formula & symmetry & functional & V_avg (vs. Li, lower cutoff 0.05 V) [V] & specific capacity for lithium down to 0.05 V [mAh/g] & volumetric change when discharged against lithium to a 0.05 V cut-off [%] \\
\hline
TiS & #187 & r2SCAN & 0.62 & 671 & 113 \\